Calculated properties

CuAl2-type FeSn₂ | DFT-r2SCAN | ratio of the second-greatest to the greatest of the three principal plasma energies: 1 | share of sunlight that a flat surface absorbs: 37 % | transmittance of daylight through a film 10 nm thick: 9 % | plasmonic quality −ε1/ε2 at 633 nm: 0.00 | reflectance at 633 nm: 63 % | contrast of the reflectance between polarisations at 633 nm: 1 points
Ti2SiC (P63/mmc) | DFT-r2SCAN | ratio of the second-greatest to the greatest of the three principal plasma energies: 1 | share of sunlight that a flat surface absorbs: 47 % | transmittance of daylight through a film 10 nm thick: 25 % | plasmonic quality −ε1/ε2 at 633 nm: 0.00 | reflectance at 633 nm: 47 % | contrast of the reflectance between polarisations at 633 nm: 5 points
Si₂Ta₃ (P4/mbm) | DFT-r2SCAN | ratio of the second-greatest to the greatest of the three principal plasma energies: 1 | share of sunlight that a flat surface absorbs: 42 % | plasmonic quality −ε1/ε2 at 1550 nm: 0.33 | reflectance at 1550 nm: 73 % | contrast of the reflectance between polarisations at 1550 nm: 7 points
N₅Zr₈ (P4̄m2) | DFT-r2SCAN | ratio of the second-greatest to the greatest of the three principal plasma energies: 0.73 | share of sunlight that a flat surface absorbs: 41 % | transmittance of daylight through a film 10 nm thick: 28 % | plasmonic quality −ε1/ε2 at 633 nm: 0.20 | reflectance at 633 nm: 55 % | contrast of the reflectance between polarisations at 633 nm: 4 points
NScTi₂ (Cmmm) | DFT-r2SCAN | ratio of the second-greatest to the greatest of the three principal plasma energies: 0.93 | share of sunlight that a flat surface absorbs: 46 % | transmittance of daylight through a film 10 nm thick: 31 % | plasmonic quality −ε1/ε2 at 633 nm: 0.25 | reflectance at 633 nm: 58 % | contrast of the reflectance between polarisations at 633 nm: 8 points
Al₈Cr₄Tm (I4/mmm) | DFT-r2SCAN | ratio of the second-greatest to the greatest of the three principal plasma energies: 1 | share of sunlight that a flat surface absorbs: 45 % | transmittance of daylight through a film 200 nm thick: 0.00 % | plasmonic quality −ε1/ε2 at 555 nm: 0.00 | reflectance at 555 nm: 51 % | contrast of the reflectance between polarisations at 555 nm: 2 points
Bi₃In₅ (I4/mcm) | DFT-r2SCAN | ratio of the second-greatest to the greatest of the three principal plasma energies: 1 | share of sunlight that a flat surface absorbs: 19 % | transmittance of daylight through a film 10 nm thick: 13 % | plasmonic quality −ε1/ε2 at 532 nm: 1.54 | reflectance at 532 nm: 82 % | contrast of the reflectance between polarisations at 532 nm: 1 points
HfTi5C4 (Cm) | DFT-r2SCAN | ratio of the second-greatest to the greatest of the three principal plasma energies: 0.96 | share of sunlight that a flat surface absorbs: 51 % | transmittance of daylight through a film 10 nm thick: 32 % | plasmonic quality −ε1/ε2 at 633 nm: 0.00 | reflectance at 633 nm: 46 % | contrast of the reflectance between polarisations at 633 nm: 7 points
Nd2ZnSi3 (Imm2) | DFT-r2SCAN | ratio of the second-greatest to the greatest of the three principal plasma energies: 0.87 | share of sunlight that a flat surface absorbs: 44 % | transmittance of daylight through a film 10 nm thick: 24 % | plasmonic quality −ε1/ε2 at 300 nm: 0.00 | reflectance at 300 nm: 44 % | contrast of the reflectance between polarisations at 300 nm: 12 points
stannite Cu₂GeTe₄Zn | r2SCAN+rVV10 (remark: only rough, in a semimetal) | ratio of the second-greatest to the greatest of the three principal plasma energies: 1
Mo5Ge3 (I4/mcm) | DFT-r2SCAN | ratio of the second-greatest to the greatest of the three principal plasma energies: 0.88 | share of sunlight that a flat surface absorbs: 38 % | transmittance of daylight through a film 10 nm thick: 16 % | plasmonic quality −ε1/ε2 at 250 nm: 0.0329 | reflectance at 250 nm: 47 % | contrast of the reflectance between polarisations at 250 nm: 4 points
IrLa₅Se₄ (I4/mmm) | DFT-r2SCAN | ratio of the second-greatest to the greatest of the three principal plasma energies: 1 | share of sunlight that a flat surface absorbs: 57 % | transmittance of daylight through a film 10 nm thick: 61 % | plasmonic quality −ε1/ε2 at 633 nm: 0.00 | reflectance at 633 nm: 22 % | contrast of the reflectance between polarisations at 633 nm: 13 points